DFT results

trigonal Sc₂Hf₃N₄ (P-3m1) by r2SCAN => site magnetic moment (max.) 0.12 Bohr magnetons, magnetisation μ0M 0.00 T, magnitude of the spin polarisation of the Fermi-level density of states 0.00 %, energetic preference for ferromagnetism over the lowest-lying alternative ordering -17.3 meV per magnetic atom